DFT (PBEsol) predicts that the band of the Si-H stretch of SiH bonded to three Si (4 modes per cell) at the reacting site after the step Si-H* + MoO2Cl2 → Si-MoO2Cl* + HCl on Si(110) with each topmost Si atom capped by a single H (cell covering 1.3 square nanometres) (remark: not checked against measurements; a dipole slope is far from the other methods'; the product may have lower forms) has an infrared intensity I⊥ (per cell, field perpendicular to the surface plane) of 5.0 km/mol. DFT (PBEsol) predicts that the band of the bend of OH bonded to Si (mixed with the motion of the slab's own bonds; Si-O stretch of OH bonded to Si; 2 modes per cell) at the reacting site before the step O-H* + InMe3 → O-InMe2* + CH4 on OH-terminated α-cristobalite SiO2(101) with 4.9 single Si-OH groups per nm² (cell covering 1.6 square nanometres) (remark: not checked against measurements) has an infrared intensity I⊥ (per cell, field perpendicular to the surface plane) of 11 km/mol. rev-vdW-DF2 predicts that the band of the scissor of NH2 bonded to Si (6 modes per cell) at the reacting site after the step N-MoF5* + NH3 → N-MoF4(NH2)* + HF (earlier: MoF6 binds at N-H and loses F as HF; one surface proton had also moved) on β-Si3N4(0001) (NH2: 6.0 nm⁻², NH: 6.0 nm⁻²) (cell covering 1.5 square nanometres) (remark: not checked against measurements; the product may have lower forms) has an infrared intensity I⊥ (per cell, field perpendicular to the surface plane) of 110 km/mol. rev-vdW-DF2 predicts that the band of the O-H stretch of OH bonded to Hf (one mode per cell) at the reacting site before the step OH* + CF3COOH → O2CCF3* + H2O on hydroxylated monoclinic HfO2(-111) slab carrying 2.3 bridging and 2.3 terminal OH groups per square nanometer (cell covering 1.3 square nanometres) (remark: not checked against measurements) has an infrared intensity I⊥ (per cell, field perpendicular to the surface plane) of 12 km/mol. r2SCAN+rVV10 gives the band of the bend of GeH bonded to three Ge (4 modes per cell) at the reacting site before the step GeH3* → GeH* + H2(g) (at two bonded surface atoms (Ge-GeH3 and Ge-H)) on Ge(110) covered with hydrogen except at the reacting site (cell covering 1.4 square nanometres) (remark: not checked against measurements; this method's intensities are noisy on Si and Ge, and weak ones by twofold or more) an infrared intensity I⊥ (per cell, field perpendicular to the surface plane) of 2.9 km/mol. DFT (PBEsol) predicts that the band of the bend of OH bonded to two Al and Hf (mixed with the bend of OH bonded to two Al; the highest in wavenumber of 3 such; one mode per cell) at the reacting site after the step O-H* + O-HfCl3* → (O)2HfCl2* + HCl (earlier: HfCl4 binds at O-H and loses Cl as HCl) on α-Al2O3(0001) (hydroxylated, bridging OH: 15.3 nm⁻²) (cell covering 1.4 square nanometres) (remark: not checked against measurements; the product may have lower forms; rough, from few k-points) has an IR intensity per cell summed over both in-plane directions of 12 km/mol. DFT (PBEsol) predicts that the band of the scissor of CH2 bonded to C and N (mixed with the antisymmetric deformation of CH3 bonded to C; antisymmetric deformation of CH3 bonded to N; 3 modes per cell) at the reacting site after the step N-H* + Hf(NEtMe)4 → N-Hf(NEtMe)3* + HNEtMe on AlN(10-10) with NH2 and H coadsorbed one per site on all first-layer Al and N atoms respectively (cell covering 0.9 square nanometres) (remark: not checked against measurements; the product may have lower forms) has an infrared intensity I⊥ (per cell, field perpendicular to the surface plane) of 2.4 km/mol.